First-principles data

1. reaction Zn(iPr-amd)(C2H5)* → Zn(iPr-amd)* + C2H5* on Co(0001), iPr-amd: N,N'-diisopropylacetamidinate: rev-vdW-DF2 Zn-C distance in the transition state (breaking bond) 2.32 Å, magnitude of the transition state's imaginary frequency (rigid slab) 88 cm-1, net Bader charge on the adsorbate in the transition state -0.20 e, zero-point correction to the forward barrier -0.04 eV